DFT results

cubic hafnium(IV) nitride, p-type transport
functional: r2SCAN + SOC
thermoelectric power at 900 K and a carrier density of 1e+18 cm⁻³: 672 μV/K
thermoelectric power at 900 K and a carrier density of 1e+19 cm⁻³: 480 μV/K
thermoelectric power at 900 K and a carrier density of 1e+20 cm⁻³: 288 μV/K
thermoelectric power at 900 K and a carrier density of 1e+21 cm⁻³: 133 μV/K

Ti2GeO6 (space group P4_2/mnm), negative charge carriers (e⁻)
functional: r2SCAN + SOC
thermoelectric power at 900 K and a carrier density of 1e+18 cm⁻³: -714 μV/K
thermoelectric power at 900 K and a carrier density of 1e+19 cm⁻³: -515 μV/K
thermoelectric power at 900 K and a carrier density of 1e+20 cm⁻³: -319 μV/K
thermoelectric power at 900 K and a carrier density of 1e+21 cm⁻³: -138 μV/K

CuNb3O8 (space group P2_1/c), negative charge carriers (e⁻)
functional: r2SCAN + SOC
remark: The undoped crystal's own electrons and holes change the coefficient by 10 μV/K or more up to 10¹⁸ per cm³ at 600 K and up to 10²⁰ at 900 K, and the second set's often at heavier doping and lower temperature too. Those values hang on the gap, and on giving electrons and holes the same relaxation time. r2SCAN usually makes a gap too narrow. HSE06 gives these bands a gap of 1.76 eV; The electrons are so heavy that they may hop rather than move in bands, which the calculation assumes
thermoelectric power at 900 K and a carrier density of 1e+18 cm⁻³: -203 μV/K
thermoelectric power at 900 K and a carrier density of 1e+19 cm⁻³: -307 μV/K
thermoelectric power at 900 K and a carrier density of 1e+20 cm⁻³: -406 μV/K
thermoelectric power at 900 K and a carrier density of 1e+21 cm⁻³: -224 μV/K

InSn2Br5 (space group I4/mcm), holes
functional: r2SCAN + SOC
thermoelectric power at 900 K and a carrier density of 1e+18 cm⁻³: 752 μV/K
thermoelectric power at 900 K and a carrier density of 1e+19 cm⁻³: 553 μV/K
thermoelectric power at 900 K and a carrier density of 1e+20 cm⁻³: 355 μV/K
thermoelectric power at 900 K and a carrier density of 1e+21 cm⁻³: 158 μV/K

LiTlHPO3 (space group C2), p-type transport
functional: HSE06 + SOC
thermoelectric power at 900 K and a carrier density of 1e+18 cm⁻³: 806 μV/K
thermoelectric power at 900 K and a carrier density of 1e+19 cm⁻³: 608 μV/K
thermoelectric power at 900 K and a carrier density of 1e+20 cm⁻³: 409 μV/K
thermoelectric power at 900 K and a carrier density of 1e+21 cm⁻³: 210 μV/K

AgAlSiTe4 (space group I-4), negative charge carriers (e⁻)
functional: HSE06 + SOC
thermoelectric power at 900 K and a carrier density of 1e+18 cm⁻³: -550 μV/K
thermoelectric power at 900 K and a carrier density of 1e+19 cm⁻³: -354 μV/K
thermoelectric power at 900 K and a carrier density of 1e+20 cm⁻³: -174 μV/K
thermoelectric power at 900 K and a carrier density of 1e+21 cm⁻³: -80 μV/K

Ca4AsPO (space group I4mm), negative charge carriers (e⁻)
functional: HSE06 + SOC
thermoelectric power at 900 K and a carrier density of 1e+18 cm⁻³: -513 μV/K
thermoelectric power at 900 K and a carrier density of 1e+19 cm⁻³: -317 μV/K
thermoelectric power at 900 K and a carrier density of 1e+20 cm⁻³: -143 μV/K

β-tin monoselenide, negative charge carriers (e⁻)
functional: r2SCAN + SOC
remark: The undoped crystal's own electrons and holes change the coefficient by 10 μV/K or more up to 10¹⁹ per cm³ at 600 K and up to 10¹⁹ at 900 K, and the second set's often at heavier doping and lower temperature too. Those values, of which some even have their sign reversed, hang on the gap, and on giving electrons and holes the same relaxation time. r2SCAN usually makes a gap too narrow. HSE06 gives these bands a gap of 0.45 eV
thermoelectric power at 900 K and a carrier density of 1e+18 cm⁻³: 10 μV/K
thermoelectric power at 900 K and a carrier density of 1e+19 cm⁻³: -171 μV/K
thermoelectric power at 900 K and a carrier density of 1e+20 cm⁻³: -169 μV/K

KZnAs (space group P6_3/mmc), p-type transport
functional: r2SCAN + SOC
remark: The undoped crystal's own electrons and holes change the coefficient by 10 μV/K or more up to 10¹⁸ per cm³ at 900 K, and the second set's often at heavier doping and lower temperature too. Those values hang on the gap, and on giving electrons and holes the same relaxation time. r2SCAN usually makes a gap too narrow. HSE06 gives these bands a gap of 1.15 eV
thermoelectric power at 900 K and a carrier density of 1e+18 cm⁻³: 564 μV/K
thermoelectric power at 900 K and a carrier density of 1e+19 cm⁻³: 427 μV/K
thermoelectric power at 900 K and a carrier density of 1e+20 cm⁻³: 249 μV/K
thermoelectric power at 900 K and a carrier density of 1e+21 cm⁻³: 104 μV/K

NbVO5 (space group Pnma), p-type transport
functional: r2SCAN + SOC
thermoelectric power at 900 K and a carrier density of 1e+18 cm⁻³: 792 μV/K
thermoelectric power at 900 K and a carrier density of 1e+19 cm⁻³: 594 μV/K
thermoelectric power at 900 K and a carrier density of 1e+20 cm⁻³: 395 μV/K
thermoelectric power at 900 K and a carrier density of 1e+21 cm⁻³: 200 μV/K

cubic double perovskite Sr2GaSbO6, p-type transport
functional: r2SCAN + SOC
thermoelectric power at 900 K and a carrier density of 1e+18 cm⁻³: 834 μV/K
thermoelectric power at 900 K and a carrier density of 1e+19 cm⁻³: 636 μV/K
thermoelectric power at 900 K and a carrier density of 1e+20 cm⁻³: 438 μV/K
thermoelectric power at 900 K and a carrier density of 1e+21 cm⁻³: 241 μV/K

Ba2ZnGe2OS6 (space group P-421m), electrons
functional: HSE06 + SOC
thermoelectric power at 900 K and a carrier density of 1e+18 cm⁻³: -493 μV/K
thermoelectric power at 900 K and a carrier density of 1e+19 cm⁻³: -299 μV/K
thermoelectric power at 900 K and a carrier density of 1e+20 cm⁻³: -139 μV/K

claudetite I (arsenic(III) oxide), negative charge carriers (e⁻)
functional: r2SCAN + SOC
thermoelectric power at 900 K and a carrier density of 1e+18 cm⁻³: -707 μV/K
thermoelectric power at 900 K and a carrier density of 1e+19 cm⁻³: -509 μV/K
thermoelectric power at 900 K and a carrier density of 1e+20 cm⁻³: -314 μV/K
thermoelectric power at 900 K and a carrier density of 1e+21 cm⁻³: -140 μV/K

ZrAs2O7 (space group C2/c), electrons
functional: r2SCAN + SOC
thermoelectric power at 900 K and a carrier density of 1e+18 cm⁻³: -712 μV/K
thermoelectric power at 900 K and a carrier density of 1e+19 cm⁻³: -514 μV/K
thermoelectric power at 900 K and a carrier density of 1e+20 cm⁻³: -317 μV/K
thermoelectric power at 900 K and a carrier density of 1e+21 cm⁻³: -129 μV/K

Li4P4O8N4H4·4H2O (space group P-1), p-type transport
functional: r2SCAN + SOC
remark: The holes are so heavy that they may hop rather than move in bands, which the calculation assumes
thermoelectric power at 900 K and a carrier density of 1e+18 cm⁻³: 750 μV/K
thermoelectric power at 900 K and a carrier density of 1e+19 cm⁻³: 551 μV/K
thermoelectric power at 900 K and a carrier density of 1e+20 cm⁻³: 351 μV/K
thermoelectric power at 900 K and a carrier density of 1e+21 cm⁻³: 139 μV/K

tin monoxide (space group Pca2_1), negative charge carriers (e⁻)
functional: r2SCAN + SOC
thermoelectric power at 900 K and a carrier density of 1e+18 cm⁻³: -691 μV/K
thermoelectric power at 900 K and a carrier density of 1e+19 cm⁻³: -494 μV/K
thermoelectric power at 900 K and a carrier density of 1e+20 cm⁻³: -301 μV/K
thermoelectric power at 900 K and a carrier density of 1e+21 cm⁻³: -140 μV/K

potassium aluminum molybdate (space group P-3m1), p-type transport
functional: HSE06 + SOC
thermoelectric power at 900 K and a carrier density of 1e+18 cm⁻³: 825 μV/K
thermoelectric power at 900 K and a carrier density of 1e+19 cm⁻³: 627 μV/K
thermoelectric power at 900 K and a carrier density of 1e+20 cm⁻³: 429 μV/K
thermoelectric power at 900 K and a carrier density of 1e+21 cm⁻³: 238 μV/K

rosiaite (lead metaantimonate), p-type transport
functional: r2SCAN + SOC
thermoelectric power at 900 K and a carrier density of 1e+18 cm⁻³: 679 μV/K
thermoelectric power at 900 K and a carrier density of 1e+19 cm⁻³: 481 μV/K
thermoelectric power at 900 K and a carrier density of 1e+20 cm⁻³: 289 μV/K
thermoelectric power at 900 K and a carrier density of 1e+21 cm⁻³: 136 μV/K

InSbSe (space group Pm), p-type transport
functional: r2SCAN + SOC
remark: The undoped crystal's own electrons and holes change the coefficient by 10 μV/K or more up to 10¹⁸ per cm³ at 900 K, and the second set's often at heavier doping and lower temperature too. Those values hang on the gap, and on giving electrons and holes the same relaxation time. r2SCAN usually makes a gap too narrow. HSE06 gives these bands a gap of 1.30 eV
thermoelectric power at 900 K and a carrier density of 1e+18 cm⁻³: 594 μV/K
thermoelectric power at 900 K and a carrier density of 1e+19 cm⁻³: 421 μV/K
thermoelectric power at 900 K and a carrier density of 1e+20 cm⁻³: 228 μV/K
thermoelectric power at 900 K and a carrier density of 1e+21 cm⁻³: 72 μV/K

YCuZnAs2 (space group P3m1), negative charge carriers (e⁻)
functional: r2SCAN + SOC
remark: The undoped crystal's own electrons and holes change the coefficient by 10 μV/K or more up to 10¹⁸ per cm³ at 300 K, up to 10¹⁹ at 600 K and up to 10²⁰ at 900 K, and the second set's often at heavier doping and lower temperature too. Those values, of which some even have their sign reversed, hang on the gap, and on giving electrons and holes the same relaxation time. r2SCAN usually makes a gap too narrow. HSE06 gives these bands a gap of 0.37 eV
thermoelectric power at 900 K and a carrier density of 1e+18 cm⁻³: 1 μV/K
thermoelectric power at 900 K and a carrier density of 1e+19 cm⁻³: -36 μV/K
thermoelectric power at 900 K and a carrier density of 1e+20 cm⁻³: -227 μV/K
thermoelectric power at 900 K and a carrier density of 1e+21 cm⁻³: -146 μV/K

TlSmS2 (space group R-3m), negative charge carriers (e⁻)
functional: HSE06 hybrid DFT
thermoelectric power at 900 K and a carrier density of 1e+18 cm⁻³: -776 μV/K
thermoelectric power at 900 K and a carrier density of 1e+19 cm⁻³: -577 μV/K
thermoelectric power at 900 K and a carrier density of 1e+20 cm⁻³: -380 μV/K
thermoelectric power at 900 K and a carrier density of 1e+21 cm⁻³: -190 μV/K

Ba2Pd(PO4)2 (space group C2/m), negative charge carriers (e⁻)
functional: HSE06 + SOC
thermoelectric power at 900 K and a carrier density of 1e+18 cm⁻³: -765 μV/K
thermoelectric power at 900 K and a carrier density of 1e+19 cm⁻³: -567 μV/K
thermoelectric power at 900 K and a carrier density of 1e+20 cm⁻³: -367 μV/K
thermoelectric power at 900 K and a carrier density of 1e+21 cm⁻³: -160 μV/K

ordered Hg0.5Cd0.5Te (space group Pmn2_1), negative charge carriers (e⁻)
functional: HSE06 + SOC
thermoelectric power at 900 K and a carrier density of 1e+18 cm⁻³: -235 μV/K
thermoelectric power at 900 K and a carrier density of 1e+19 cm⁻³: -122 μV/K

SrAgSeF (space group P4/nmm), p-type transport
functional: r2SCAN + SOC
thermoelectric power at 900 K and a carrier density of 1e+18 cm⁻³: 717 μV/K
thermoelectric power at 900 K and a carrier density of 1e+19 cm⁻³: 520 μV/K
thermoelectric power at 900 K and a carrier density of 1e+20 cm⁻³: 324 μV/K
thermoelectric power at 900 K and a carrier density of 1e+21 cm⁻³: 145 μV/K

tantala (space group C2/m), negative charge carriers (e⁻)
functional: r2SCAN + SOC
thermoelectric power at 900 K and a carrier density of 1e+18 cm⁻³: -668 μV/K
thermoelectric power at 900 K and a carrier density of 1e+19 cm⁻³: -471 μV/K
thermoelectric power at 900 K and a carrier density of 1e+20 cm⁻³: -283 μV/K
thermoelectric power at 900 K and a carrier density of 1e+21 cm⁻³: -132 μV/K

Na4P2S6 (space group C2/m), holes
functional: r2SCAN + SOC
thermoelectric power at 900 K and a carrier density of 1e+18 cm⁻³: 747 μV/K
thermoelectric power at 900 K and a carrier density of 1e+19 cm⁻³: 548 μV/K
thermoelectric power at 900 K and a carrier density of 1e+20 cm⁻³: 351 μV/K
thermoelectric power at 900 K and a carrier density of 1e+21 cm⁻³: 158 μV/K

SrBiO3 (space group C2/c), holes
functional: r2SCAN + SOC
remark: The undoped crystal's own electrons and holes change the coefficient by 10 μV/K or more up to 10¹⁸ per cm³ at 600 K and up to 10¹⁹ at 900 K, and the second set's often at heavier doping and lower temperature too. Those values, of which some even have their sign reversed, hang on the gap, and on giving electrons and holes the same relaxation time. r2SCAN usually makes a gap too narrow. HSE06 gives these bands a gap of 1.29 eV
thermoelectric power at 900 K and a carrier density of 1e+18 cm⁻³: -45 μV/K
thermoelectric power at 900 K and a carrier density of 1e+19 cm⁻³: 499 μV/K
thermoelectric power at 900 K and a carrier density of 1e+20 cm⁻³: 358 μV/K
thermoelectric power at 900 K and a carrier density of 1e+21 cm⁻³: 158 μV/K

MgSnO3 (space group R3c), electrons
functional: HSE06 + SOC
thermoelectric power at 900 K and a carrier density of 1e+18 cm⁻³: -492 μV/K
thermoelectric power at 900 K and a carrier density of 1e+19 cm⁻³: -296 μV/K
thermoelectric power at 900 K and a carrier density of 1e+20 cm⁻³: -124 μV/K

ilmenite-type TlSbO3, p-type transport
functional: HSE06 + SOC
thermoelectric power at 900 K and a carrier density of 1e+18 cm⁻³: 612 μV/K
thermoelectric power at 900 K and a carrier density of 1e+19 cm⁻³: 415 μV/K
thermoelectric power at 900 K and a carrier density of 1e+20 cm⁻³: 228 μV/K
thermoelectric power at 900 K and a carrier density of 1e+21 cm⁻³: 104 μV/K

BiGaS3 (space group Ama2), p-type transport
functional: r2SCAN + SOC
thermoelectric power at 900 K and a carrier density of 1e+18 cm⁻³: 758 μV/K
thermoelectric power at 900 K and a carrier density of 1e+19 cm⁻³: 560 μV/K
thermoelectric power at 900 K and a carrier density of 1e+20 cm⁻³: 363 μV/K
thermoelectric power at 900 K and a carrier density of 1e+21 cm⁻³: 172 μV/K

ZnAlSbTe (space group R3m), negative charge carriers (e⁻)
functional: HSE06 + SOC
thermoelectric power at 900 K and a carrier density of 1e+18 cm⁻³: -666 μV/K
thermoelectric power at 900 K and a carrier density of 1e+19 cm⁻³: -471 μV/K
thermoelectric power at 900 K and a carrier density of 1e+20 cm⁻³: -290 μV/K
thermoelectric power at 900 K and a carrier density of 1e+21 cm⁻³: -142 μV/K

HfNb(PO4)3 (space group R3c), p-type transport
functional: HSE06 + SOC
remark: The holes are so heavy that they may hop rather than move in bands, which the calculation assumes
thermoelectric power at 900 K and a carrier density of 1e+18 cm⁻³: 833 μV/K
thermoelectric power at 900 K and a carrier density of 1e+19 cm⁻³: 634 μV/K
thermoelectric power at 900 K and a carrier density of 1e+20 cm⁻³: 436 μV/K
thermoelectric power at 900 K and a carrier density of 1e+21 cm⁻³: 237 μV/K